{"compound": "Nb2PdS6", "space_group": "C2/m", "system": "isolated sheet, 2-layer", "method": "optB88-vdW", "cleavage energy [J/m2]": 0.47}